Simulation summary

* a-InGaZnO4 (low density, 5.24 g/cc), O atom (bonded to 2 In and 1 Zn; 3.51 Å from the defect) at an O vacancy (charge 0; the missing O was bonded to 1 In, 1 Ga and 1 Zn; nearest metals In at 1.4 Å, Ga at 1.4 Å, Zn at 2.6 Å, Zn at 3.4 Å and Zn at 3.5 Å): HSE06 on r2SCAN geometries (remark: such values missed their lab check; a learned potential made the glass) quadrupole coupling C_Q of ¹⁷O 4.72 MHz
* reaction Ru(CH2CHCHCH2)(PhEt)(g) + 2 N2H4(g) → Ru(s) + PhEt(g) + 4 HCN(g) + 5 H2(g), PhEt: ethylbenzene: ωB97M(2) with measured sublimation enthalpies (remark: the same calculation in ωB97M-V missed its lab check) reaction enthalpy at 298 K 2.28 eV
* gaseous GeH(py), name: hydrido(pyridine)germanium: ωB97M-V//ωB97X-D3(BJ) (remark: not checked against measurements) adiabatic ionization energy 5.74 eV
* Si, Au–F complex (Au_Si–F_i), charge 0, spin 1, about Cs symmetry, nucleus: Si with 4 Si at 2.34 to 2.36 Å, 3.73 Å from the atom with the most spin, mean of 2 alike: PBEsol on HSE06 geometries (remark: the ground state is unsure; the isotropic part lacks core polarization) isotropic ²⁹Si hyperfine coupling a -12.7 MHz, axial ²⁹Si hyperfine coupling b (A∥ = a + 2b) -2.33 MHz
* clean m-HfO2(-111), surface O atom (bonded to 2 Hf, and to Mo of the adsorbate; 0.2 Å above the adsorbate-free surface's top heavy atom) beside the adsorbed product of the step MoO2Cl2 → MoO2Cl* + Cl*, coverage 0.76 per nm²: r2SCAN on r2SCAN+rVV10 geometries (remark: the product may have lower forms) Bader charge of O (ground state) -1.12 e, Bader charge of O (with the core hole, counting its charge) -0.73 e
* amorphous SiO2 with 4.1 OH per nm², isopropoxodimethylaluminium adsorbed on a full inhibitor layer of bis(dimethylamino)dimethylsilane (bound by SiMe2(NMe2)2 + H* → SiC4H12N* + C2H7N; 2.1 per nm²), less one molecule per cell,, 1.45 nm² cell: transition-state theory on ωB97M-V//r2SCAN+rVV10 (remark: not checked against measurements; one patch of a glass that a learned potential made; the reference layer relaxed to a lower form; the slab has a lower form; with estimated vibrations) Arrhenius activation energy of molecular desorption (250 °C) 1.52 eV, log10 of the rate constant of molecular desorption in s⁻¹ (150 °C) 1.0, log10 of the rate constant of molecular desorption in s⁻¹ (250 °C) 4.5, log10 of the rate constant of molecular desorption in s⁻¹ (350 °C) 6.8
* Cl on the Si site at the (114)[1-10] symmetric tilt grain boundary in C11b MoSi2, one solute atom per 0.81 nm²: DFT (PBEsol) (remark: not checked against measurements) segregation energy from a substitutional site in bulk MoSi2 (negative if bound) (most stable site) -1.75 eV
* clean m-ZrO2(-111), surface O atom (bonded to 2 Zr, and to Si of the adsorbate; 0.2 Å above the adsorbate-free surface's top heavy atom) beside reacted SiCl4 (split into Cl3Si (on O and Zr) and Cl (on Zr)), coverage 0.75 per nm²: PBEsol ΔSCF on r2SCAN+rVV10 geometries (remark: its lab check passed, but had no case like this; other products may be lower) core-level O 1s binding energy (from the vacuum level of the adsorbate-free surface, calibrated to one measured line) 536.77 eV, core-level O 1s binding-energy shift (relative to the substrate's own line) 1.43 eV
* isolated neutral Cs–Cs atom pair, lowest electronic state found, the interaction energy over the bare nuclei's repulsion: scalar-relativistic r2SCAN (remark: not checked against measurements) screening function (0.8 Å apart) 0.0152, screening function (0.9 Å apart) 0.0111, screening function (1 Å apart) 0.00830, screening function (1.1 Å apart) 0.00636, screening function (1.2 Å apart) 0.00498, screening function (1.3 Å apart) 0.00395
* OH-terminated amorphous Al2O3 (7.2 OH nm⁻²), C atom (bonded to 3 H and Si; C-Si 1.88 Å) of intact adsorbed SiMe2(NMe2)2, coverage 0.90 per nm²: HSE06 ΔSCF on r2SCAN+rVV10 geometries (remark: not checked against measurements; one small patch, and a learned potential made the glass; the surface is metastable, as it has a lower form) core-level C 1s binding-energy shift (relative to C bonded to 3 H and Si in gaseous SiMe2(NMe2)2) 0.68 eV
* dissociative ionization of gaseous NbF5(OH2) to NbF5⁺ + H2O + 2e⁻ by electron impact: r2SCAN-D4//ωB97X-D3(BJ) (remark: not checked against measurements) thermochemical threshold energy at 0 K 13.99 eV
* V_O+2H near the interface of a-SiO2 on a-InGaZnO4 (model 2), 0.5 Å into the amorphous InGaZnO4 from interface 2: r2SCAN meta-GGA (remark: one site in one model; the defect moves or rebonds away from this site; a lower structure may be missing; the passivant doesn't stay bonded at the defect; a nearby site is lower; a lower state of another sort isn't counted; includes a wider rearrangement of the stack; an unsure charge correction; not checked against measurements) binding energy (positive if bound) relative to 2 free H atoms (Fermi level at the VBM of amorphous InGaZnO4) 7.81 eV, binding energy (positive if bound) relative to 2 free H atoms (Fermi level at mid-gap of amorphous InGaZnO4) 6.30 eV, binding energy (positive if bound) relative to 2 free H atoms (Fermi level at the CBM of amorphous InGaZnO4) 4.79 eV
* O interstitial in 4:2:3 (In:Ga:Zn) amorphous In-Ga-Zn oxide, at a site where it rests at charge 0 as a peroxide ion, with O bonded to Zn at 1.91 Å, In at 2.18 Å, and O bonded to In at 2.22 Å, In at 2.28 Å, In at 2.31 Å, Fermi level at the conduction band minimum, against ½O2: HSE06 (relaxed in HSE06) (remark: a learned potential made the glass; not checked against measurements, and a related check on crystals missed; one site in one model) formation energy (charge -2) -1.21 eV
* polar o-Hf0.5Zr0.5O2 with 3.12% of the cations replaced by Ca and 1.56% of the O sites left vacant as compensation, (001) film at -3% biaxial strain, one quasi-random Zr16Hf15CaO63 cell, single domain, axis 1 the long one and 3 along the polarization as counted from fluorite: r2SCAN+rVV10 (remark: not checked against measurements; functionals disagree widely) piezoelectric constant d33,f of a clamped film (along its normal) -1.17 pm/V
* the reaction cyclo[CCHCHCHCHCH]* + O* → cyclo[CCCHCHCHCH]* + OH* on Mo(321): rev-vdW-DF2 (remark: this method missed its lab check) activation barrier from the separately adsorbed reactants 1.16 eV
* C1 (CaF2-type) CoSi2 with Co substituted on Si sites at the Σ11 (113)[1-10] symmetric tilt grain boundary, most stable site, one antisite atom per 0.94 nm²: r2SCAN meta-GGA shortest Co-Si distance from the antisite atom 2.14 Å, shortest Co-Co distance from the antisite atom 2.32 Å, Bader charge of the Co antisite atom -0.45 e, Hirshfeld magnetic moment of the Co antisite atom 0.79 μB, Voronoi volume of the Co antisite atom 11.5 Å³